First-principles data

Zn5SSe3Te in R3m was studied in Stillinger-Weber (force field), where its Hill-averaged shear modulus GH equals 33.18 GPa, its Young's modulus E in the Hill approximation equals 87.55 GPa, its elastic stiffness coefficient c11 equals 144.7 GPa, its elastic stiffness coefficient c12 equals 66.94 GPa, its elastic stiffness coefficient c13 equals 50.05 GPa and its elastic stiffness coefficient c33 equals 113.0 GPa.

Yb4Ni8Sn3Pb in P4/mmm was studied in PET-OMat-S (machine-learned potential), where its Hill-averaged shear modulus GH equals 30.04 GPa, its Young's modulus E in the Hill approximation equals 81.61 GPa, its maximum zone-centre phonon frequency ω_max of the modelled cell equals 160.1 1/cm, its Poisson's ratio from the Hill-averaged bulk and shear moduli equals 0.358, its longitudinal sound velocity vl (polycrystalline) equals 3.607 km/s and its polycrystalline transverse sound velocity equals 1.694 km/s.

Within PET-OMat-S (machine-learned potential), Fe4Te3SeS4 in Cm is found to have a Hill-averaged shear modulus GH of 63.93 GPa, a Young's modulus E in the Hill approximation of 158.7 GPa, a maximum zone-centre phonon frequency ω_max of the modelled cell of 384.4 1/cm, a formation energy referenced to the P2/m phases of FeSeS and FeTeS of 15.62 meV atom⁻¹, a Poisson's ratio from the Hill-averaged bulk and shear moduli of 0.241 and a longitudinal sound velocity vl (polycrystalline) of 5.390 km/s.

Li6Ac2As3P in Cm was studied in HSE, where its Hill-averaged shear modulus GH equals 39.95 GPa, its Young's modulus E in the Hill approximation equals 95.61 GPa, its formation energy referenced to the P-3m1 phases of Li3AcP2 and Li3AcAs2 equals 2.104 meV atom⁻¹, its Poisson's ratio from the Hill-averaged bulk and shear moduli equals 0.197, its longitudinal sound velocity vl (polycrystalline) equals 4.507 km/s and its polycrystalline transverse sound velocity equals 2.769 km/s.

Within PET-OMat-S (machine-learned potential), Zr2GaN in R-3m is found to have a Hill-averaged shear modulus GH of 67.43 GPa, a Young's modulus E in the Hill approximation of 173.1 GPa, a Poisson's ratio from the Hill-averaged bulk and shear moduli of 0.283, a longitudinal sound velocity vl (polycrystalline) of 5.721 km/s, a polycrystalline transverse sound velocity of 3.147 km/s and a θD^el of 412.4 K.

VMo4Ir5 in P4/mmm was studied in PET-OMAD-S (machine-learned potential), where its Hill-averaged shear modulus GH equals 158.0 GPa, its Young's modulus E in the Hill approximation equals 403.6 GPa, its elastic stiffness coefficient c11 equals 578.5 GPa, its elastic stiffness coefficient c12 equals 104.0 GPa, its elastic stiffness coefficient c13 equals 218.3 GPa and its elastic stiffness coefficient c33 equals 475.8 GPa.

Within PET-OMat-S (machine-learned potential), HfTi2MoN4 in P2/m is found to have a Hill-averaged shear modulus GH of 127.8 GPa, a Young's modulus E in the Hill approximation of 330.7 GPa, a maximum zone-centre phonon frequency ω_max of the modelled cell of 597.1 1/cm, a Poisson's ratio from the Hill-averaged bulk and shear moduli of 0.294, a longitudinal sound velocity vl (polycrystalline) of 7.133 km/s and a polycrystalline transverse sound velocity of 3.853 km/s.

Within GGA-PBEsol, K2NaNbO4 in I-4 is found to have a Hill-averaged shear modulus GH of 10.00 GPa, a Young's modulus E in the Hill approximation of 27.18 GPa, an elastic stiffness coefficient c11 of 63.22 GPa, an elastic stiffness coefficient c12 of 27.34 GPa and an elastic stiffness coefficient c13 of 33.19 GPa.

Cs2MgBr3Cl in Immm was studied in HSE, where its Hill-averaged shear modulus GH equals 7.61 GPa, its Young's modulus E in the Hill approximation equals 19.72 GPa, its formation energy referenced to the I4/mmm phases of Cs2MgCl4 and Cs2MgBr4 equals -3.543 meV atom⁻¹, its Poisson's ratio from the Hill-averaged bulk and shear moduli equals 0.296, its longitudinal sound velocity vl (polycrystalline) equals 2.651 km/s and its polycrystalline transverse sound velocity equals 1.427 km/s.

In3GaP2Sb2 in P3m1 was studied in MACE-MPA-0 (machine-learned potential), where its Hill-averaged shear modulus GH equals 23.05 GPa, its Young's modulus E in the Hill approximation equals 60.43 GPa, its elastic stiffness coefficient c11 equals 83.66 GPa, its elastic stiffness coefficient c12 equals 41.85 GPa, its elastic stiffness coefficient c13 equals 32.02 GPa and its elastic stiffness coefficient c33 equals 101.3 GPa.

Within GGA-PBEsol, Sr3SiCl2 in Immm is found to have a Hill-averaged shear modulus GH of 16.63 GPa, a Young's modulus E in the Hill approximation of 40.92 GPa, a Poisson's ratio from the Hill-averaged bulk and shear moduli of 0.231, a longitudinal sound velocity vl (polycrystalline) of 3.762 km/s, a polycrystalline transverse sound velocity of 2.226 km/s and a θD^el of 236.7 K.

Within GGA-PBEsol, KNa2LaI6 in R3 is found to have a Hill-averaged shear modulus GH of 3.71 GPa, a Young's modulus E in the Hill approximation of 10.12 GPa, an elastic stiffness coefficient c11 of 16.88 GPa, an elastic stiffness coefficient c12 of 10.73 GPa, an elastic stiffness coefficient c13 of 9.68 GPa and an elastic stiffness coefficient c33 of 16.62 GPa.

Within MACE-MPA-0 (machine-learned potential), MnV4PtC2 in Immm is found to have a Hill-averaged shear modulus GH of 77.37 GPa, a Young's modulus E in the Hill approximation of 210.3 GPa, a maximum zone-centre phonon frequency ω_max of the modelled cell of 533.7 1/cm, a Poisson's ratio from the Hill-averaged bulk and shear moduli of 0.359, a longitudinal sound velocity vl (polycrystalline) of 6.314 km/s and a polycrystalline transverse sound velocity of 2.959 km/s.

Ba2PN3 in P-1 was studied in GGA-PBEsol, where its Hill-averaged shear modulus GH equals 33.96 GPa, its Young's modulus E in the Hill approximation equals 89.61 GPa, its Poisson's ratio from the Hill-averaged bulk and shear moduli equals 0.319, its longitudinal sound velocity vl (polycrystalline) equals 4.720 km/s and its polycrystalline transverse sound velocity equals 2.431 km/s.

Ti2Co2Cu in P4/mbm was studied in PET-OMat-S (machine-learned potential), where its Hill-averaged shear modulus GH equals 52.54 GPa, its Young's modulus E in the Hill approximation equals 141.5 GPa, its elastic stiffness coefficient c11 equals 206.4 GPa, its elastic stiffness coefficient c12 equals 128.0 GPa, its elastic stiffness coefficient c13 equals 122.7 GPa and its elastic stiffness coefficient c33 equals 221.6 GPa.

Within PET-OMat-S (machine-learned potential), Ti2IrGe2 in C2/m is found to have a Hill-averaged shear modulus GH of 43.37 GPa, a Young's modulus E in the Hill approximation of 118.3 GPa, a Poisson's ratio from the Hill-averaged bulk and shear moduli of 0.364, a longitudinal sound velocity vl (polycrystalline) of 4.797 km/s, a polycrystalline transverse sound velocity of 2.218 km/s and a θD^el of 293.3 K.